SbAs3P12 in R3m
functional: r²SCAN+D3(BJ)
remark: doubtful: it includes the strain energy of another functional's geometry
E_mix (ref. AsP3 and SbP3, both R3m): 3.875 meV/atom